DFT results

Formula & Symmetry & Method & Remark & Result \\
\hline
SrAgScSe3 & P21/m & HSE06 + spin-orbit coupling & - & 600 K conductivity-to-relaxation-time ratio (undoped) 5.7e-06 ×10¹⁸ per Ω m s \\
CdK₂Pb & Cmcm & r2SCAN + spin-orbit coupling & The undoped crystal's own electrons and holes change the coefficient by 10 μV/K or more up to 10¹⁸ per cm³ at 300 K, up to 10¹⁹ at 600 K and up to 10²⁰ at 900 K, and the second set's often at heavier doping and lower temperature too. Those values hang on the gap, and on giving electrons and holes the same relaxation time. r2SCAN usually makes a gap too narrow. HSE06 gives these bands a gap of 0.36 eV & undoped conductivity σ along lattice vector c divided by scattering time τ at 300 K 0.067 ×10¹⁸ per Ω m s \\
InS₃Sc & Cmc2₁ & r2SCAN + spin-orbit coupling & - & intrinsic a-axis conductivity normalised by the relaxation time τ at 900 K 3.8e-05 ×10¹⁸ per Ω m s; undoped electrical conductivity over relaxation time along the b axis at 900 K 4.6e-05 ×10¹⁸ per Ω m s; undoped conductivity σ along lattice vector c divided by scattering time τ at 900 K 4e-05 ×10¹⁸ per Ω m s \\
AuCu₂S₄Sb & I4̄2m & HSE06 + spin-orbit coupling & - & intrinsic a-axis conductivity normalised by the relaxation time τ at 300 K 0.0020 ×10¹⁸ per Ω m s; intrinsic a-axis conductivity normalised by the relaxation time τ at 600 K 0.13 ×10¹⁸ per Ω m s; intrinsic a-axis conductivity normalised by the relaxation time τ at 900 K 0.69 ×10¹⁸ per Ω m s; undoped conductivity σ along lattice vector c divided by scattering time τ at 300 K 0.0032 ×10¹⁸ per Ω m s; undoped conductivity σ along lattice vector c divided by scattering time τ at 600 K 0.18 ×10¹⁸ per Ω m s; undoped conductivity σ along lattice vector c divided by scattering time τ at 900 K 0.84 ×10¹⁸ per Ω m s \\
SC16 gallium arsenide & - & HSE06 + spin-orbit coupling & - & 300 K conductivity-to-relaxation-time ratio (undoped) 0.41 ×10¹⁸ per Ω m s; 600 K conductivity-to-relaxation-time ratio (undoped) 1.0 ×10¹⁸ per Ω m s; 900 K conductivity-to-relaxation-time ratio (undoped) 1.9 ×10¹⁸ per Ω m s \\
cesium bismuth bromide perovskite & - & r2SCAN + spin-orbit coupling & - & intrinsic a-axis conductivity normalised by the relaxation time τ at 900 K 4.5e-05 ×10¹⁸ per Ω m s; undoped conductivity σ along lattice vector c divided by scattering time τ at 900 K 4.2e-05 ×10¹⁸ per Ω m s \\
Bi₂Ge₃S₆ & R3m & HSE06 + spin-orbit coupling & - & undoped conductivity σ along lattice vector c divided by scattering time τ at 300 K 7.9 ×10¹⁸ per Ω m s; undoped conductivity σ along lattice vector c divided by scattering time τ at 600 K 7.9 ×10¹⁸ per Ω m s; undoped conductivity σ along lattice vector c divided by scattering time τ at 900 K 8.2 ×10¹⁸ per Ω m s \\
ordered GaSe₀.₇₅S₀.₂₅ & P6₃mc & HSE06 + spin-orbit coupling & - & intrinsic a-axis conductivity normalised by the relaxation time τ at 900 K 4.2e-05 ×10¹⁸ per Ω m s \\
As2Se3 & P-3m1 & r2SCAN + spin-orbit coupling & The undoped crystal's own electrons and holes change the coefficient by 10 μV/K or more up to 10¹⁸ per cm³ at 600 K and up to 10¹⁹ at 900 K, and the second set's often at heavier doping and lower temperature too. Those values, of which some even have their sign reversed, hang on the gap, and on giving electrons and holes the same relaxation time. r2SCAN usually makes a gap too narrow. HSE06 gives these bands a gap of 0.83 eV & 300 K conductivity-to-relaxation-time ratio (undoped) 2.5e-05 ×10¹⁸ per Ω m s \\
Ga₂Th & P6/mmm & HSE06 + spin-orbit coupling & - & intrinsic a-axis conductivity normalised by the relaxation time τ at 300 K 150 ×10¹⁸ per Ω m s; intrinsic a-axis conductivity normalised by the relaxation time τ at 600 K 150 ×10¹⁸ per Ω m s; intrinsic a-axis conductivity normalised by the relaxation time τ at 900 K 150 ×10¹⁸ per Ω m s; undoped conductivity σ along lattice vector c divided by scattering time τ at 300 K 130 ×10¹⁸ per Ω m s; undoped conductivity σ along lattice vector c divided by scattering time τ at 600 K 120 ×10¹⁸ per Ω m s; undoped conductivity σ along lattice vector c divided by scattering time τ at 900 K 130 ×10¹⁸ per Ω m s \\
ordered Mg₀.₂Cd₀.₈Te & I4̄m2 & r2SCAN + spin-orbit coupling & - & 600 K conductivity-to-relaxation-time ratio (undoped) 1.7e-05 ×10¹⁸ per Ω m s \\
tritin tetroxide & P4₂/mbc & r2SCAN + spin-orbit coupling & - & 900 K conductivity-to-relaxation-time ratio (undoped) 8.5e-05 ×10¹⁸ per Ω m s \\
ordered Cd₀.₂Zn₀.₈S & P3m1 & r2SCAN + spin-orbit coupling & - & 900 K conductivity-to-relaxation-time ratio (undoped) 1.8e-05 ×10¹⁸ per Ω m s \\
BiCuP₂Se₆ & R3̄ & r2SCAN + spin-orbit coupling & The undoped crystal's own electrons and holes change the coefficient by 10 μV/K or more up to 10¹⁸ per cm³ at 900 K, and the second set's often at heavier doping and lower temperature too. Those values hang on the gap, and on giving electrons and holes the same relaxation time. r2SCAN usually makes a gap too narrow & 600 K conductivity-to-relaxation-time ratio (undoped) 6.4e-05 ×10¹⁸ per Ω m s \\
sodium diselenide & P6₃/mmc & HSE06 + spin-orbit coupling & - & 600 K conductivity-to-relaxation-time ratio (undoped) 1.6e-05 ×10¹⁸ per Ω m s \\
Ca₃Ge₂P₄ & P2₁/c & HSE06 + spin-orbit coupling & - & σ/τ in the direction of maximum conductivity at zero doping and T = 600 K 1.3e-05 ×10¹⁸ per Ω m s; undoped electrical conductivity normalised by relaxation time τ (second principal axis, 600 K) 8.7e-06 ×10¹⁸ per Ω m s; σ_3/τ (undoped, 600 K) 7.4e-06 ×10¹⁸ per Ω m s \\
ordered Sr₃Sb₀.₅P₁.₅ & P2₁/m & HSE06 + spin-orbit coupling & - & 600 K conductivity-to-relaxation-time ratio (undoped) 2.8e-05 ×10¹⁸ per Ω m s \\
Ba₃STe₂ & P3̄m1 & HSE06 + spin-orbit coupling & - & intrinsic a-axis conductivity normalised by the relaxation time τ at 900 K 2.5e-05 ×10¹⁸ per Ω m s; undoped conductivity σ along lattice vector c divided by scattering time τ at 900 K 1.9e-05 ×10¹⁸ per Ω m s \\
Hf₂S₆Ti & C2/m & r2SCAN + spin-orbit coupling & The undoped crystal's own electrons and holes change the coefficient by 10 μV/K or more up to 10¹⁸ per cm³ at 600 K and up to 10¹⁹ at 900 K, and the second set's often at heavier doping and lower temperature too. Those values hang on the gap, and on giving electrons and holes the same relaxation time. r2SCAN usually makes a gap too narrow. HSE06 gives these bands a gap of 1.28 eV & σ/τ in the direction of maximum conductivity at zero doping and T = 300 K 1.1e-05 ×10¹⁸ per Ω m s; undoped electrical conductivity normalised by relaxation time τ (second principal axis, 300 K) 1.1e-05 ×10¹⁸ per Ω m s; σ_3/τ (undoped, 300 K) 2e-06 ×10¹⁸ per Ω m s \\
Cu2CdGeSe2S2 & Fmm2 & HSE06 + spin-orbit coupling & - & 600 K conductivity-to-relaxation-time ratio (undoped) 3.9e-05 ×10¹⁸ per Ω m s; 900 K conductivity-to-relaxation-time ratio (undoped) 0.0036 ×10¹⁸ per Ω m s \\
indium monosulfide & P6̄m2 & r2SCAN + spin-orbit coupling & - & intrinsic a-axis conductivity normalised by the relaxation time τ at 600 K 1.6e-05 ×10¹⁸ per Ω m s; undoped conductivity σ along lattice vector c divided by scattering time τ at 600 K 3.4e-05 ×10¹⁸ per Ω m s \\
Ga₂Se₄Sn & Cccm & HSE06 + spin-orbit coupling & - & 900 K conductivity-to-relaxation-time ratio (undoped) 4.5e-05 ×10¹⁸ per Ω m s \\
lead sesquioxide & Cmcm & HSE06 + spin-orbit coupling & - & 900 K conductivity-to-relaxation-time ratio (undoped) 8.7e-05 ×10¹⁸ per Ω m s \\
BaCuScSe₃ & Cmcm & HSE06 + spin-orbit coupling & - & intrinsic a-axis conductivity normalised by the relaxation time τ at 600 K 9.1e-06 ×10¹⁸ per Ω m s; undoped electrical conductivity over relaxation time along the b axis at 600 K 3.2e-06 ×10¹⁸ per Ω m s; undoped conductivity σ along lattice vector c divided by scattering time τ at 600 K 4.3e-06 ×10¹⁸ per Ω m s \\
hexagonal-diamond germanium & P6₃/mmc & HSE06 + spin-orbit coupling & - & intrinsic a-axis conductivity normalised by the relaxation time τ at 300 K 0.0040 ×10¹⁸ per Ω m s; intrinsic a-axis conductivity normalised by the relaxation time τ at 600 K 0.19 ×10¹⁸ per Ω m s; intrinsic a-axis conductivity normalised by the relaxation time τ at 900 K 0.94 ×10¹⁸ per Ω m s; undoped conductivity σ along lattice vector c divided by scattering time τ at 300 K 0.00059 ×10¹⁸ per Ω m s; undoped conductivity σ along lattice vector c divided by scattering time τ at 600 K 0.047 ×10¹⁸ per Ω m s \\
Bi₄O₄Se₃ & Amm2 & HSE06 + spin-orbit coupling & - & 300 K conductivity-to-relaxation-time ratio (undoped) 2.7e-06 ×10¹⁸ per Ω m s \\
Bi4SnS7 & P-3m1 & r2SCAN + spin-orbit coupling & The undoped crystal's own electrons and holes change the coefficient by 10 μV/K or more up to 10¹⁸ per cm³ at 300 K, up to 10²⁰ at 600 K and up to 10²⁰ at 900 K, and the second set's often at heavier doping and lower temperature too. Those values, of which some even have their sign reversed, hang on the gap, and on giving electrons and holes the same relaxation time. r2SCAN usually makes a gap too narrow. HSE06 gives these bands a gap of 0.50 eV & undoped conductivity σ along lattice vector c divided by scattering time τ at 300 K 0.0051 ×10¹⁸ per Ω m s; undoped conductivity σ along lattice vector c divided by scattering time τ at 600 K 0.063 ×10¹⁸ per Ω m s \\
Cd₅OS₄ & I4̄m2 & HSE06 + spin-orbit coupling & - & 900 K conductivity-to-relaxation-time ratio (undoped) 0.00016 ×10¹⁸ per Ω m s \\
palladium diphosphide & C2/c & HSE06 + spin-orbit coupling & - & 600 K conductivity-to-relaxation-time ratio (undoped) 0.0011 ×10¹⁸ per Ω m s; 900 K conductivity-to-relaxation-time ratio (undoped) 0.048 ×10¹⁸ per Ω m s \\
Au₂BaS₄Sn & C222₁ & HSE06 + spin-orbit coupling & - & intrinsic a-axis conductivity normalised by the relaxation time τ at 600 K 3.4e-06 ×10¹⁸ per Ω m s; undoped electrical conductivity over relaxation time along the b axis at 600 K 3.1e-06 ×10¹⁸ per Ω m s; undoped conductivity σ along lattice vector c divided by scattering time τ at 600 K 4.5e-06 ×10¹⁸ per Ω m s \\
MoS₆W₂ & P3m1 & HSE06 + spin-orbit coupling & - & 600 K conductivity-to-relaxation-time ratio (undoped) 9.9e-06 ×10¹⁸ per Ω m s \\
Ag3AsO4 & C2/c & HSE06 + spin-orbit coupling & - & 600 K conductivity-to-relaxation-time ratio (undoped) 2.9e-05 ×10¹⁸ per Ω m s \\